When the reaction [C2H5O]* + HfCl4 → Cl* + [C2H5O]HfCl3 at a full inhibitor layer of ethanol (bound by EtOH → C2H5O* + ½ H2; 5.9 per nm²), less one molecule per cell, on bare Mo(110) (1.54 nm² cell, gas at 10 Pa) is calculated with transition-state theory on rev-vdW-DF2//r2SCAN+rVV10 (remark: not checked against measurements; the reference layer relaxed to a lower form; with estimated vibrations), the −kB d ln k_des/d(1/T) of the gaseous product at 250 °C is 0.91 eV and the log10 of the rate coefficient for desorption of the gaseous product in s⁻¹ at 250 °C is 10.2.

We ran RPBE on r2SCAN+rVV10 geometries on Ir single atom on defective free-standing graphene with one C vacancy (remark: the same calculation in r2SCAN+rVV10 missed its lab check) and found that its adsorption energy at the most stable site, relative to the isolated atom (positive = bound) is 8.46 eV, its relative energy of the permeation transition state (reference: isolated atom) is -4.82 eV, its energy at the most stable site relative to an adatom on the pristine sheet is -7.81 eV and its energy relative to an adatom on the pristine sheet at the transition state for passing through is -4.17 eV.

We ran LAK on r2SCAN geometries on an In atom (bonded to 6 O; 3.83 Å from the defect) at an O vacancy holding one H (charge +1; as H on metal; the missing O was bonded to 1 In, 1 Ga and 2 Zn; nearest metals Ga at 1.9 Å, Zn at 2.0 Å, In at 2.1 Å, Zn at 2.6 Å and Ga at 3.5 Å) in InGaZnO4 (amorphous, quench rate = 270 K/ps) (remark: such values missed their lab check, which had only other elements; a learned potential made the glass) and found that its ¹¹⁵In NQCC (C_Q) is -217 MHz.

We ran ωB97M-V//ωB97X-D3(BJ) on gaseous RuF3Cl⁻ (anion of: chlorotrifluororuthenium) and found that its ground state multiplicity M is 4.

When gaseous RhH2Cl3 is calculated with ωB97X-D3(BJ) (remark: a species has a lower, rearranged form), the μ_tot is 2.30 D.

When gaseous GaMeEt (name: ethyl(methyl)gallium) is calculated with ωB97M-V//ωB97X-D3(BJ), the r_rms of the extra electron's orbital in the relaxed anion is 2.2 Å.

We ran rev-vdW-DF2 on TiI4 on a C54 TiSi2(131) surface terminated by both Si and Ti atoms (indexed with a < b < c) (remark: this method missed its lab check on binding energies; some starts fell apart, so it may be short-lived) and found that its Gibbs free energy change on adsorption (harmonic) at 200 °C and 10 Pa is -2.63 eV, its Gibbs free energy change on adsorption (harmonic) at 300 °C and 10 Pa is -2.35 eV and its Gibbs free energy change on adsorption (harmonic) at 400 °C and 10 Pa is -2.07 eV.

When a Ga atom (neighbours O at 1.84, 1.87 and 1.89 Å; nearest metal Ga at 3.01 Å; 1.67 Å from the defect) with the most spin in its sphere at an O vacancy (charge +1; the missing O was bonded to 3 Ga; nearest metals Ga at 1.7 Å, Ga at 2.1 Å, Ga at 2.4 Å, Ga at 3.2 Å and Ga at 3.4 Å) in amorphous Ga2O3 (a-Ga2O3) is calculated with r²SCAN (remark: a learned potential made the glass; this form is never the stable one in HSE06), the atomic s spin population ρs in the PAW sphere is 0.183 electrons, the on-site p spin magnetisation within the PAW radius is 0.128 electrons and the d-orbital spin population in the atom's PAW sphere is -0.002 electrons.

We ran PBEsol + Landauer transport on the Σ65 (810)[001] symmetric tilt grain boundary in fcc Ir (remark: the same calculation in r2SCAN missed its lab check) and found that its resistance–area product (RA) is 0.409 fΩ m², its 1 − T̄ (T̄ = mean electron transmission probability) is 45.6 % and its Landauer conductance divided by cross-sectional area is 1.114 ×10¹⁵ S/m².

We ran PBE0-D3(BJ) on gaseous [GeH2]2 and found that its molecular dipole is 0.01 D, its highest occupied molecular orbital (HOMO) energy is -6.27 eV, its calculated ΔE_HOMO-LUMO is 3.74 eV, its ZPVE is 75.8 kJ mol⁻¹, its S°(298 K) is 293 J/(mol K) and its strongest IR band position (harmonic) is 2136 cm⁻¹.

We ran GGA-PBEsol on a 4-atom Ru cluster on monolayer MoSe2 (unreacted with the surface) (remark: the same calculation in r2SCAN+rVV10 missed its lab check; the flat form isn't level) and found that its energy of the heaped or upright form less the flat-lying form is -1.06 eV.

We ran optB88-vdW//r2SCAN+rVV10 on tricarbonyl(trimethylenemethane)ruthenium adsorbed on a full inhibitor layer of trichloro(propyl)silane (bound by Si(nPr)Cl3 + H* → SiC3H7Cl2* + HCl; 2.6 per nm²) on amorphous Si3N4 with 4.3 NH2 and 4.3 NH per nm² (1.16 nm² cell) (remark: not checked against measurements; one patch of a glass that a learned potential made; the slab has a lower form) and found that its molecular E_ads, negative for exothermic adsorption is -0.83 eV.